According to LDA, a neutral vanadium-site vacancy in VTa2NbC4 (Pmm2) (32-atom cell, from the pure elements) (remark: doubtful: it includes the strain energy of another functional's geometry) has a defect formation energy of 4.45 eV. According to PBE+D3, the (110) surface of rock-salt LiCl (Fm-3m) (5.4 Å film) has an electron affinity of 1.38 eV. According to r2SCAN, a neutral B-site vacancy (site 3 of 3) in hP12-WB2 (P6_3/mmc) (48-atom cell) has a density of states within about 0.4 eV of the Fermi level of 0.268 states/eV per atom. At the HSEsol level, a sheet of TiS3 (P2_1/m) (1 layer) shows a theoretical band gap of 1.10 eV. In experiments on bulk TiS3 (P21/m), the band gap is 1.3 eV. At the BLYP level, MgCdO2 (Pm) shows a volume of 14.9 Å³/atom. According to B3LYP, TiSnS4 (P-3m1) has a theoretical widest gap near the Fermi level of 1.423 eV and a theoretical gap between filled and empty levels of 1.423 eV. At the PBEsol level, a (100) film of TiSi (about 7 Å thick, with Hf for the outermost Ti) shows a mean distance to the nearest neighbour of 2.665 Å, a height between the outermost atoms of 5.767 Å and a distance from a replaced site to the nearest atom of the rest of the film of 2.723 Å. At the r2SCAN level, an O atom occupying a N lattice site (site 3 of 4) in Zr3NbN4 (I4/mmm) (6.25% O) shows a lattice constant a of 4.539 Å, a lattice constant c of 18.27 Å, a mean distance from the doped site to its 6 nearest neighbours of 2.383 Å and a change in volume per atom of 0.237 %. According to PBE, a neutral Ti-site vacancy in TiN (32-atom cell) has a density of states within about 0.4 eV of the Fermi level of 0.419 states/eV per atom. At the LDA level, Fe3Ni2 (P4/mmm) shows a density of states within about 0.4 eV of the Fermi level of 0.783 states/eV per atom, a spin polarisation near the Fermi level of -31.11 % and a largest spin moment on one atom of 2.663 μB. When Fe0.6Ni0.4 (alloy, Fm-3m) is measured, the ordered moment is 2.44 μB (polycrystal, for Fe, 298 K, disordered, neutron scattering). At the PBE+D3(BJ) level, the (010) surface of Ca2SnO4 (Pbam) (9.7 Å film) (remark: doubtful: it includes the strain energy of another functional's geometry) shows a surface energy of 1.65 J/m2. According to PBE, Mg3CdS4 (Pm-3m) has a lattice constant a of 5.311 Å. According to HSE03, neutral antisite Bi on the Sc sublattice in a sheet of ScGeBiTe4 (28-atom cell) has a theoretical widest gap near the Fermi level of 1.322 eV and a theoretical gap between filled and empty levels of 1.322 eV. According to PBE, GaAlInP2As (Cm) (remark: doubtful: it includes the strain energy of another functional's geometry) has an energy of formation of -0.38 eV/atom. At the PBEsol level, a Cd atom occupying a Na lattice site (9-fold site) in Na3As-type Na3Sb (1 in 18) shows a lattice constant a of 5.295 Å, a lattice constant c of 9.521 Å, a mean distance from the doped site to its 9 nearest neighbours of 3.207 Å and a change in volume per atom of 0.299 %. According to PBE, the (001) surface of PtPdTe4 (P2_1/c) (6.6 Å film) has an electron affinity of 4.08 eV.